Task: estimate the r²SCAN on HSE06 geometries result for F on O's site next to N on O's site in ZrSiO4 [I41/amd] (charge +1, spin 1/2, about Cs symmetry, nucleus: O with 1 Si at 1.62 Å and 2 Zr at 2.13 to 2.28 Å, 2.85 Å from the atom with the most spin, mean of 2 alike) (remark: in a test radical the isotropic part was over 25% off the all-electron value).
Answer: ¹⁷O A<sub>iso</sub> -2.57 MHz and anisotropic part b of the ¹⁷O hyperfine interaction (A∥ = a<sub>iso</sub> + 2b) -2.87 MHz

Q: What does hybrid DFT (HSE06) give for a nearest-neighbor F<sub>O</sub>–Al<sub>Si</sub> pair in zircon-type hafnium silicate (charge +1, spin 1/2, about C1 symmetry, nucleus: O with 1 Al at 1.79 Å and 2 Hf at 2.20 to 2.36 Å, with the most spin)?
A: The ¹⁷O A<sub>iso</sub> is -47.2 MHz, the anisotropic part b of the ¹⁷O hyperfine interaction (A∥ = a<sub>iso</sub> + 2b) is -124 MHz, the C<sub>Q</sub>(¹⁷O) is -14.3 MHz, the η is 0.20, the N↑ − N↓ in the atom's Voronoi cell is 0.831 electrons and the s-projected spin magnetization within the atom's PAW sphere is 0.012 electrons.

Q: What does r²SCAN on HSE06 geometries give for a Ni<sub>La</sub> center in A-type lanthanum oxide (charge +1, spin 2, about Cs symmetry, nucleus: O with 1 Ni at 1.87 Å and 3 La at 2.52 to 2.62 Å, 1.87 Å from the atom with the most spin) (remark: a lower, rearranged state exists; in a test radical the isotropic part was over 25% off the all-electron value)?
A: The ¹⁷O A<sub>iso</sub> is -14.5 MHz and the anisotropic part b of the ¹⁷O hyperfine interaction (A∥ = a<sub>iso</sub> + 2b) is 4.31 MHz.

Q: What does PBEsol on HSE06 geometries give for a nearest-neighbor Y<sub>Zr</sub>–Ta<sub>Hf</sub> pair in ordered Hf<sub>0.5</sub>Zr<sub>0.5</sub>O<sub>2</sub> [Pc, no. 7] (polar orthorhombic phase, Hf and Zr in alternate (001) planes, charge +1, spin 1/2, about C1 symmetry, nucleus: O with 2 Hf at 2.05 to 2.28 Å and 1 Zr at 2.17 Å, 2.39 Å from the atom with the most spin) (remark: a lower, rearranged state exists)?
A: The ¹⁷O A<sub>iso</sub> is -20.6 MHz, the anisotropic part b of the ¹⁷O hyperfine interaction (A∥ = a<sub>iso</sub> + 2b) is -41.0 MHz, the C<sub>Q</sub>(¹⁷O) is -3.89 MHz and the N↑ − N↓ in the atom's Voronoi cell is 0.266 electrons.

Q: What does DD-PBE0 on HSE06 geometries give for a Hg<sub>Sn</sub> center in cassiterite (tin dioxide) (charge 0, spin 1, about D2h symmetry, nucleus: O with 3 Sn at 2.06 to 2.07 Å, 4.68 Å from the atom with the most spin, mean of 2 alike)?
A: The ¹⁷O A<sub>iso</sub> is -4.71 MHz, the anisotropic part b of the ¹⁷O hyperfine interaction (A∥ = a<sub>iso</sub> + 2b) is -2.35 MHz, the C<sub>Q</sub>(¹⁷O) is 6.72 MHz and the N↑ − N↓ in the atom's Voronoi cell is 0.026 electrons.

Q: What does r²SCAN on HSE06 geometries give for a nearest-neighbor Y<sub>Hf</sub>–C<sub>O</sub> pair in hafnium oxide [Pca2<sub>1</sub>, no. 29] (charge 0, spin 1/2, on the O site with 4 Hf at a mean 2.18 Å, about C1 symmetry, nucleus: O with 3 Hf at 2.04 to 2.14 Å, 2.68 Å from the atom with the most spin) (remark: the electron may be partly the host's own; in a test radical the isotropic part was over 25% off the all-electron value)?
A: The ¹⁷O A<sub>iso</sub> is -14.6 MHz and the anisotropic part b of the ¹⁷O hyperfine interaction (A∥ = a<sub>iso</sub> + 2b) is -5.83 MHz.

Task: estimate the DD-PBE0 on HSE06 geometries result for a Li<sub>Mg</sub> center in rock salt magnesium oxide (charge +1, spin 1, about Cs symmetry, nucleus: O with 5 Mg at 2.07 to 2.15 Å and 1 Li at 2.15 Å, 2.94 Å from the atom with the most spin) (remark: HSE06, which gave the structure, may spread the hole too far).
Answer: ¹⁷O A<sub>iso</sub> -10.1 MHz, anisotropic part b of the ¹⁷O hyperfine interaction (A∥ = a<sub>iso</sub> + 2b) -13.4 MHz, C<sub>Q</sub>(¹⁷O) -3.32 MHz and N↑ − N↓ in the atom's Voronoi cell 0.179 electrons

Q: What does r²SCAN on HSE06 geometries give for a nearest-neighbor Ge<sub>Y</sub>–Ca<sub>Y</sub> pair in cubic yttrium oxide (charge +2, spin 1, on the Y site with 6 O at a mean 2.28 Å and the Y site with 6 O at a mean 2.28 Å, about C1 symmetry, nucleus: O with 2 Y at 2.24 to 2.29 Å and 1 Ca at 2.38 Å, with the most spin) (remark: in a test radical the isotropic part was over 25% off the all-electron value)?
A: The ¹⁷O A<sub>iso</sub> is -44.1 MHz and the anisotropic part b of the ¹⁷O hyperfine interaction (A∥ = a<sub>iso</sub> + 2b) is -58.6 MHz.

Task: estimate the DD-PBE0 on HSE06 geometries result for a W<sub>Zr</sub> center in monoclinic zirconia [P2<sub>1</sub>/c, no. 14] (charge -1, spin 3/2, about C1 symmetry, nucleus: O with 2 Zr at 2.03 to 2.08 Å and 1 W at 2.06 Å, 2.06 Å from the atom with the most spin).
Answer: ¹⁷O A<sub>iso</sub> -0.33 MHz, anisotropic part b of the ¹⁷O hyperfine interaction (A∥ = a<sub>iso</sub> + 2b) 1.79 MHz, C<sub>Q</sub>(¹⁷O) -1.42 MHz and N↑ − N↓ in the atom's Voronoi cell 0.088 electrons

Q: What does r²SCAN on HSE06 geometries give for a Re<sub>Ga</sub> center in β-gallium oxide [C2/m, no. 12] (charge +3, spin 1/2, on the Ga site with 6 O at a mean 2.00 Å, about Cs symmetry, nucleus: O with 1 Re at 1.88 Å and 2 Ga at 1.92 to 2.13 Å, 1.88 Å from the atom with the most spin, mean of 2 alike) (remark: in a test radical the isotropic part was over 25% off the all-electron value)?
A: The ¹⁷O A<sub>iso</sub> is -7.06 MHz and the anisotropic part b of the ¹⁷O hyperfine interaction (A∥ = a<sub>iso</sub> + 2b) is -11.5 MHz.

Task: estimate the PBEsol on HSE06 geometries result for Al on Si's site next to O on N's site in Si2N2O [Cmc21] (charge -1, spin 1/2, about C1 symmetry, nucleus: O with 1 Si at 1.59 Å and 1 Al at 1.74 Å, part of the defect, 2.73 Å from the atom with the most spin) (remark: this charge is never the stable one).
Answer: ¹⁷O A<sub>iso</sub> 0.14 MHz, anisotropic part b of the ¹⁷O hyperfine interaction (A∥ = a<sub>iso</sub> + 2b) -0.16 MHz, C<sub>Q</sub>(¹⁷O) -3.08 MHz and N↑ − N↓ in the atom's Voronoi cell 0.001 electrons

Task: estimate the DD-PBE0 on HSE06 geometries result for a Cd<sub>Ti</sub> center in tetragonal strontium titanate [I4/mcm, no. 140] (charge -1, spin 1/2, about C1 symmetry, nucleus: O with 2 Ti at 2.02 to 2.09 Å, 1 O at 2.24 Å and 2 Sr at 2.64 to 2.80 Å, with the most spin) (remark: this charge is never the stable one; some of the distortion may be the host's own).
Answer: ¹⁷O A<sub>iso</sub> -50.0 MHz, anisotropic part b of the ¹⁷O hyperfine interaction (A∥ = a<sub>iso</sub> + 2b) -75.5 MHz, C<sub>Q</sub>(¹⁷O) -7.48 MHz and N↑ − N↓ in the atom's Voronoi cell 0.479 electrons

Q: What does PBEsol on HSE06 geometries give for a nearest-neighbor Na<sub>i</sub>–Ga<sub>Si</sub> pair in alpha-quartz silica [P3<sub>2</sub>21, no. 154] (charge +1, spin 1/2, about C1 symmetry, nucleus: O with 2 Si at 1.59 to 1.62 Å, 2.61 Å from the atom with the most spin) (remark: HSE06, which gave the structure, may spread the hole too far)?
A: The ¹⁷O A<sub>iso</sub> is -0.20 MHz, the anisotropic part b of the ¹⁷O hyperfine interaction (A∥ = a<sub>iso</sub> + 2b) is -6.98 MHz, the C<sub>Q</sub>(¹⁷O) is -4.86 MHz and the N↑ − N↓ in the atom's Voronoi cell is 0.041 electrons.

Task: estimate the hybrid DFT (HSE06) result for a nearest-neighbor V<sub>Ge</sub>–Sb<sub>Ge</sub> pair in rutile germanium dioxide (charge -2, spin 1/2, about C1 symmetry, nucleus: O with 3 Ge at 1.88 to 1.93 Å, 2.47 Å from the atom with the most spin).
Answer: ¹⁷O A<sub>iso</sub> -16.7 MHz, anisotropic part b of the ¹⁷O hyperfine interaction (A∥ = a<sub>iso</sub> + 2b) -13.5 MHz, C<sub>Q</sub>(¹⁷O) 7.03 MHz, η 0.08, N↑ − N↓ in the atom's Voronoi cell 0.071 electrons and s-projected spin magnetization within the atom's PAW sphere 0.003 electrons

Q: What does hybrid DFT (HSE06) give for Mn on Ti's site in rutile TiO2 [P42/mnm] (charge +1, spin 2, about C1 symmetry, nucleus: O with 1 Mn at 1.89 Å and 2 Ti at 1.92 to 2.05 Å, 1.89 Å from the atom with the most spin, mean of 4 alike) (remark: a lower, rearranged state exists)?
A: The ¹⁷O A<sub>iso</sub> is -1.05 MHz, the anisotropic part b of the ¹⁷O hyperfine interaction (A∥ = a<sub>iso</sub> + 2b) is 3.09 MHz, the C<sub>Q</sub>(¹⁷O) is -3.83 MHz, the η is 0.61, the N↑ − N↓ in the atom's Voronoi cell is 0.044 electrons and the p-projected spin magnetization within the atom's PAW sphere is 0.029 electrons.

Task: estimate the hybrid DFT (HSE06) result for a nearest-neighbor Y<sub>Al</sub>–C<sub>Al</sub> pair in α-alumina (charge +2, spin 1/2, about C1 symmetry, nucleus: O with 3 Al at 1.82 to 2.01 Å, with the most spin).
Answer: ¹⁷O A<sub>iso</sub> -44.4 MHz, anisotropic part b of the ¹⁷O hyperfine interaction (A∥ = a<sub>iso</sub> + 2b) -106 MHz, C<sub>Q</sub>(¹⁷O) -10.9 MHz, η 0.40, N↑ − N↓ in the atom's Voronoi cell 0.667 electrons and s-projected spin magnetization within the atom's PAW sphere 0.010 electrons